Simulation summary

At the optB88-vdW level, SnPb4SeTe4 (C2/m) (remark: doubtful: it includes the strain energy of another functional's geometry) shows a formation energy referenced to the C2/m phases of Pb5SeTe4 and Sn5SeTe4 of -1.100 meV per atom.